formula  symmetry  system  functional  remark  result  lab value
AlB₆N₇  Fmm2, orthorhombic  P = 4 GPa  r2SCAN+D3(BJ)  -  maximum first-shell Al–neighbour separation r_max 1.742 Å; (V − V0)/V0 -7.561 %  -
In₄PAsSb₂  P3m1, trigonal  -  DFT-PBE  -  frequency of the lowest Γ-point optical mode (negative values denote imaginary frequencies) 29.46 1/cm  -
SrCr7O12  Im-3  -  DFT (r2SCAN)  -  maximum local spin moment 3.030 μB  -
SnPtS₄  P2/m, monoclinic  -  DFT (LDA)  -  average electron effective mass 0.46 m_0  -
W2Ta2Ge3Si5  Pm  -  SevenNet-0 (machine-learned potential)  -  K0 169 GPa  -
Ta₄NiP  P4/mcc, tetragonal  -  DFT-PBE  -  volume 15.7 A^3/atom  -
MoMn₅Ir₂  Amm2, orthorhombic  biaxial ε∥ = +0.8%, (010) plane  DFT-PBEsol  -  volume 12.1 A^3/atom  -
FeNi₂  I4/mmm, tetragonal  -  SevenNet-0 (machine-learned potential)  -  frequency of the lowest Γ-point optical mode (negative values denote imaginary frequencies) 149.3 1/cm  -
WMo3S8  Pmm2  at 1.5 GPa  GFN1-xTB (tight binding)  doubtful: it relaxed to a cell whose proportions differ from the given one's by over 8%  theoretical min. direct gap 1.340 eV  -
Sn2Si3  Cm  +2% biaxial strain in the (001) plane  GFN1-xTB (tight binding)  -  volume 26.3 A^3/atom  -
Ag₆SiMoO₈  R3, rhombohedral  biaxial ε∥ = +0.75%, (10-10) plane  DFT-PBE  -  c-axis lattice parameter 10.17 Å; density ρ 5.880 g cm⁻³; mean NN distance 1.898 Å; shortest O–neighbor distance in the first coordination shell 1.663 Å; maximum first-shell O–neighbour separation r_max 1.806 Å; strain along the (10-10) plane normal -1.111 %  -
β-gallium mononitride  -  biaxial ε∥ = +2%, (110) plane  rev-vdW-DF2  -  theoretical min. direct gap 1.096 eV  unstrained GaN (cubic, F-43m): band gap 3.3 eV